First-principles data

[HSE06-D3(BJ)//r²SCAN+rVV10] hydroxylated monoclinic ZrO2(-111) surface with a bridging OH density of 4.5 nm⁻², reaction O-H* + Ti(NMe2)4 → O-Ti(NMe2)3* + HNMe2 (first ligand exchange), 1.33 nm² slab cell (remark: not checked against measurements): pre-reaction adsorption energy, negative when bound = -1.97 eV, reaction energy ΔE, separated reactants → separated products = -1.99 eV, reaction energy from separated reactants to separated products, best site found = -3.28 eV, E_rxn with the gaseous product still adsorbed, relative to the separated reactants = -2.02 eV, desorption energy of the gaseous product = 0.03 eV
[ωB97M-V with measured sublimation enthalpies and rev-vdW-DF2's formation energy of the solid] reaction 4 AlH3(N(CH3)3)(g) + NiCp(NO)(g) → NiAl3(s) + AlCp(g) + 4 N(CH3)3(g) + 7/2 H2(g) + NH3(g) + H2O(g) (remark: this method missed its lab check): reaction enthalpy at 298 K = -4.99 eV
[HSE06 on r²SCAN geometries] amorphous InGaZnO4 of low density (4.75 g/cm³), O atom (bonded to 2 Ga and 2 Zn at 1.91 to 2.10 Å), defect-free, quenched sample 5 (remark: such values missed their lab check; a learned potential made the glass): oxygen-17 quadrupolar coupling C_Q = -3.07 MHz
[r²SCAN+rVV10] F-covered Al(110) at a coverage of 2.2 F atoms/nm², starting from the clean surface, lateral cell area of 0.90 nm²: number of severed backbonds in the slab cell = 0.0
[r²SCAN+rVV10] NH2 adsorbed on fluorinated monoclinic HfO2(-111), with 18.3 F per nm², coverage 0.76 per nm², intact (remark: not checked against measurements; the surface is metastable, as it has a lower form; a bond of the surface opens): adsorption energy (negative if bound) = -1.18 eV
[RPBE//rev-vdW-DF2] loss of one Cl atom from adsorbed AlHCl to the Ni(111) surface, leaving AlH* and Cl* (remark: this method puts whole depositions too far uphill): ΔE_r (each adsorbed species calculated separately) = -0.04 eV
[PBEsol] Pt (Fm-3m), free-standing 1.26 nm diameter [110] nanowire, 23 atoms per repeat (remark: not checked against measurements): formation energy per atom relative to the parent bulk crystal at 0 K = 0.621 eV/atom, excess energy normalized by the nominal surface area at 0 K = 2.09 J m-2
[transition-state theory on r²SCAN+rVV10 (no better than guessing on published processes)] bare Cu(111) versus amorphous SiO2 with 4.1 OH per nm², initial uptake of Hf(NO3)4 after the inhibitor bis(dimethylamino)dimethylsilane (100 Pa; a layer with a one-molecule gap in each cell wherever it stays), precursor at 10 Pa (remark: this method missed its lab check on sticking probabilities; first steps on ideal surfaces, not a film's selectivity; one patch of a glass that a learned potential made; the slab has a lower form; this approach missed its lab check on selectivity; uptake on Cu(111) may be too high; uptake on SiO2 may be too high): log10 of the Cu(111)/SiO2 uptake rate ratio at 150 °C = 2.0, log10 of the Cu(111)/SiO2 uptake rate ratio at 250 °C = 2.0, log10 of the Cu(111)/SiO2 uptake rate ratio at 350 °C = 2.3
[HSE06 on r²SCAN geometries] a-In–Ga–Zn–O with cation ratio In:Ga:Zn = 1:3:6, O atom (bonded to 1 Ga and 3 Zn; 3.95 Å from the defect) at an O vacancy (charge +2; the missing O was bonded to 1 In, 1 Ga and 1 Zn; nearest metals Ga at 2.3 Å, Zn at 2.4 Å, In at 2.5 Å, Ga at 2.7 Å and Zn at 3.2 Å) (remark: such values missed their lab check; a learned potential made the glass): oxygen-17 quadrupolar coupling C_Q = -0.85 MHz
[transition-state theory on r²SCAN+rVV10] amorphous SiO2 with 4.1 OH/nm², bis(cyclopentadienyl)ruthenium adsorbed on a full inhibitor layer of (dimethylamino)trimethylsilane (bound by SiMe3(NMe2) + H* → SiC3H9* + C2H7N; 2.8 per nm²), lateral cell area: 1.45 nm² (remark: not checked against measurements; one patch of a glass that a learned potential made; the slab has a lower form; with estimated vibrations): Arrhenius desorption activation energy of the intact molecule at 250 °C = 0.42 eV, log10 of the frequency factor for molecular desorption in s⁻¹ at 250 °C = 16.3, log10 of the rate coefficient for molecular desorption in s⁻¹ at 150 °C = 11.2, log10 of the rate coefficient for molecular desorption in s⁻¹ at 250 °C = 12.2, log10 of the rate coefficient for molecular desorption in s⁻¹ at 350 °C = 12.8
[LAK + Landauer transport] C impurity in a Σ3 [1-10](112) symmetric tilt boundary of FCC Rh, interstitial solute, areal density 5.65 nm⁻² (remark: the same calculation in r2SCAN missed its lab check on pure metals' clean boundaries; the solute changed the boundary's structure; the functionals differ widely on the added resistance; may not be converged): solute-induced increase in specific grain boundary resistance = 0.059 fΩ m², area-specific resistance = 0.406 fΩ m², electron reflection coefficient R (mean) = 48.7 %, ballistic Landauer conductance per unit area = 1.198 ×10¹⁵ S/m²
[PBEsol] GaN(0001), with NH2 on three in four of the top Ga atoms and NH3 on the rest, band of the N-H stretch of hydrogen-bonded NH3 bonded to Ga (the 3rd highest in wavenumber of 3 such; 3 modes per cell), 1.0 nm² cell (remark: the slab has an unscreened polarization field): ⟨d⟩ of the stretching bonds = 1.059 Å
[r²SCAN-D4//ωB97X-D3(BJ)] the gas-phase dissociative electron attachment e⁻ + Se(vinyl)Cl → SeCl⁻ + C2H3 (remark: not checked against measurements): 0 K thermochemical limit for the reaction = 0.56 eV
[LDA on PBEsol geometries] Al2Y (Fd-3m, #227), atomic site-swapping disorder, long-range atomic order 0.76, ordered limit 1, random limit 0: g(E_F), electronic density of states per atom at the Fermi level = 0.58 states/(eV atom), excess energy per atom over the defect-free crystal = 0.164 eV/atom
[RPBE ΔSCF on r²SCAN+rVV10 geometries] bare NiSi(010), in the setting Pnma, whose b is the shortest axis, F atom (in C4F6, which has no bond to the surface; bonded to C; F-C 1.34 Å; one of 4 alike) of reacted octafluorocyclobutane (split into C4F6 (with no bond to the surface) and 2 × F (on Si)), coverage 0.89 per nm² (remark: its lab check passed, but had no case like this; the thin slab distorts; the surface is metastable, as it has a lower form; other products may be lower; a charge-transfer final state, so the main line may lie higher): F 1s binding energy (referenced to the Fermi level, calibrated to one measured line) = 687.87 eV
[PBEsol on HSE06 geometries] β-Si3N4, Ti_Si, charge -2, spin 1, about Cs symmetry, nucleus: Si with 4 N at 1.72 to 1.74 Å, 4.66 Å from the atom with the most spin: net unpaired spin inside the atomic Voronoi polyhedron = 0.009 electrons
[r²SCAN] ZrO2, tetragonal, S.G. P42/nmc, cation sites 6.25% Al and 6.25% Ta, fully relaxed Zr28Al2Ta2O64 supercell, one special quasi-random structure (remark: not checked against measurements): minimum pseudocubic lattice parameter = 5.067 Å, middle pseudocubic lattice parameter = 5.076 Å, length of the longest pseudocubic cell edge = 5.268 Å
[PBEsol] Zn-substituted Ta(110) with 25% Zn in the first atomic layer (remark: the added element's arrangement is assumed): electron work function = 4.47 eV
[RPBE//rev-vdW-DF2] surface decomposition of SiClN(CH3)2* to SiN(CH3)2* + Cl* on the Si termination of CoSi2(111) (remark: no saddle was found on the path): maximum energy along the proposed reaction path, relative to the adsorbed reactant = 0.44 eV
[PBE0-D3(BJ)/SMD//B3LYP-D4 with no outer waters] reaction [In(H2O)6]³⁺ + C7H5O2⁻ ⇌ [In(C7H5O2)(H2O)5]²⁺ + H2O in aqueous solution, ligand, in any protonation state: benzoate (remark: the same calculation in ωB97M-V/SMD missed its lab check; the method's mean absolute error on like measurements is 8.8 log units): lg K for complex formation at 25 °C = 12.8
[r²SCAN+rVV10//rev-vdW-DF2] elementary step NbCl5(ads) + H(ads) → NbCl4(ads) + HCl(ads) on the Si-terminated (10-12) surface of NbSi2 (remark: this method puts whole depositions too far uphill): ΔE_r (each adsorbed species calculated separately) = 1.12 eV
[r²SCAN on r²SCAN+rVV10 geometries] porous organosilica glass (SiCOH) with Me/Si = 2/3 (simulation cell: Si27C18O45H54), reaction Si-CH3 + H2O → Si-OH + CH4 of one molecule with one Si-CH3 bond, one site picked for a low-lying TS, d(Si–C) = 1.84 Å, attacked Si bound to 3 O + 1 C, leaving C to 3 H + 1 Si, ∠Si–C–X = 110°, 111°, 111° (remark: barely checked against measurements; the glass is a bond-switching model; probably about 0.2 eV too low, to judge by coupled cluster on molecules; includes a lasting rearrangement of the glass): TS energy (relative to the isolated molecule and bare glass) = 1.70 eV
[ωB97X-D3(BJ)] the gas-phase ligand exchange MoO2Br2 + SiH3N(CH3)2 → MoO2(N(CH3)2)Br + SiH3Br: r_Si–Br (new bond in product 2) = 2.21 Å, Mayer bond order of the second product's new silicon–bromine bond = 1.13, Si Hirshfeld charge (product 2) = 0.31 e
[a collision-limit estimate on PBE0-D3(BJ)] gas-phase reaction SnMe3(SiMe3) → SnMe3 + SiMe3 (remark: not checked against measurements): log₁₀ of the upper-bound high-pressure-limit rate coefficient in s⁻¹ at 200 °C = -11.6, log₁₀ of the upper-bound high-pressure-limit rate coefficient in s⁻¹ at 300 °C = -6.3, log₁₀ of the upper-bound high-pressure-limit rate coefficient in s⁻¹ at 400 °C = -2.5